1. Zn4CaO5 (space group Cmc2_1): r2SCAN+rVV10 total magnetic moment per atom 0.00 μ_B/atom
2. beta-Al2SrO4 (space group P6_3), manganese at an interstitial site (Mn(i)): DFT (r2SCAN) binding energy Eb of one inserted Mn atom -3.84 eV, relaxation volume of one Mn interstitial 6.2 Å^3, net cell magnetic moment change ΔM for one added Mn atom 5 Bohr magnetons
3. Ga2Hg5Se8 (space group I-4m2): G₀W₀@r2SCAN (with r2SCAN's spin-orbit coupling added) calculated direct QP gap (G₀W₀+SOC) 0.85 eV, calculated Eg,dir − Eg (G0W0+SOC) 0.00 eV
4. HfSnNb2(PO4)6 (space group R3): r2SCANh formation energy -2.65 eV/atom
5. Bi5InHg2 (space group Cm), (010) facet: r2SCAN+rVV10 workfunction 4.12 eV
6. Ca3Pd4Si4 (space group Immm), (017) surface: DFT (r2SCAN) surface energy per unit area 1.06 J m⁻²
7. Al3Zr2C4 (space group P6_3/mmc): r2SCAN+rVV10 formation energy -0.63 eV/atom
8. PtSc2 (space group Pnma): DFT (r2SCAN) formation energy E_f of the most favorable swap defect between two different elements 3.04 eV
9. BiRhSr (space group Pnma): DFT (r2SCAN) V/N 25.2 Å3/atom
10. SrBeS2 (space group I-42d): hybrid DFT (HSE06) V/N 20.2 Å3/atom
11. FeV2Ge (space group P4_2/mmc), (111) facet: DFT (r2SCAN) surface energy per unit area 2.28 J m⁻²
12. Ta2As4O15 (space group P2_1), (012) facet: DFT (r2SCAN) (remark: perhaps lowered by a distortion) surface energy per unit area 0.63 J m⁻²
13. stannite Cu2CdSiTe4 (space group I-42m): derived from a search for surface states (r2SCAN) surface-to-bulk band gap ratio (semilocal DFT) 100 %
14. VTi4Ge3 (space group I4/mcm): DFT (r2SCAN) shear modulus of elasticity 87 GPa, E 217 GPa
15. Mg2Co5B4 (space group Pbam): DFT (r2SCAN) V/N 9.4 Å3/atom
16. Ni5O6 (space group C2/m): DFT (r2SCAN) maximum on-site magnetic moment 1.56 Bohr magnetons, saturation magnetisation μ_0M_s 0.00 T, energy of the lowest non-ferromagnetic order relative to the ferromagnetic state -89 meV per magnetic atom
17. GaSiO3 (space group P-31m), (10-11) surface: the study of adsorption in HSE06+D4 (starting from r2SCAN's structures) E_ads of H2O (HSE06+D4) -1.37 eV, E_ads of NH3 (HSE06+D4) -1.67 eV, adsorption energy of H2O relative to that of NH3 at the HSE06-D4 level 0.30 eV
18. HgAg2GeTe4 (space group I-4): r2SCAN with spin-orbit coupling band gap calculated with r2SCAN including spin-orbit coupling 0.04 eV
19. Ga2Sr3O6 (space group R-3m): DFT (r2SCAN) formation energy -2.61 eV/atom
20. AlTa3 (space group Cmcm), (110) facet: DFT (r2SCAN) (remark: on (110), N next to Al and Ta, H to Ta) r²SCAN co-adsorption energy of adjacent NH3 fragments -2.52 eV
21. Ti5Si4 (space group P4_12_12), (110) facet: DFT-PBEsol workfunction 4.60 eV
22. SnHgAs2 (space group I-42d): r2SCAN+rVV10 V/N 28.1 Å3/atom
23. ZrSc3N4 (space group Pm-3m): DFT (r2SCAN) calculated density 5.09 g/cm3, formation energy ΔEcp relative to the most competing phases -5 meV/atom, atomization energy per atom 6.77 eV/atom, DOS at the Fermi level 0.13 per eV per atom
24. Co2VSi (space group Fm-3m): DFT (r2SCAN) transport spin polarisation Pt (negative for minority spin) 100 %, ωp,min over all directions 3.48 eV, largest plasma energy ħω_p along any direction 3.48 eV, ρλ product 12.2 10⁻¹⁶ Ω m², ρλ along the best axis 12.2 10⁻¹⁶ Ω m², ρ × λ (worst-case axis) 12.2 10⁻¹⁶ Ω m²
25. VCdO3Cl (space group Pnma): hybrid DFT (HSE06) calculated band gap 4.09 eV
26. BaAu2Bi2 (space group P21/m), (100) surface: r2SCAN+rVV10 surface energy per unit area 0.62 J m⁻²
27. Ba3AlSb3 (space group Cmce), (001) surface: the study of adsorption in HSE06+D4 (starting from r2SCAN+rVV10's structures) ΔE_O* (HSE06+D4) 0.07 eV, ΔE_S* (HSE06+D4) -1.18 eV, HSE06-D4 adsorption energy of O relative to that of S 1.251 eV
28. In2GeSiSe6 (space group P31m), neutral selenium vacancy defect (VSe), Se-rich: r2SCAN+rVV10 defect formation enthalpy ΔHf 1.76 eV
29. Cd3Mg2TeS4 (space group I-4m2): hybrid DFT (HSE06) calculated band gap 1.77 eV
30. Cr3IrN (space group Pm-3m), (100) surface: DFT (r2SCAN) r²SCAN ΔE_ads(H) -0.64 eV, r²SCAN adsorption energy of CO -2.353 eV, r2SCAN adsorption energy of H relative to that of CO 1.71 eV
31. CsAuTe2Se (space group C2/c): G₀W₀@r2SCAN (with r2SCAN's spin-orbit coupling added) calculated direct QP gap (G₀W₀+SOC) 1.48 eV, calculated Eg,dir − Eg (G0W0+SOC) 0.07 eV
32. B19 IrW: RPA on RPBE's orbitals, for r2SCAN's lowest face surface energy in the random phase approximation 3.17 J m⁻²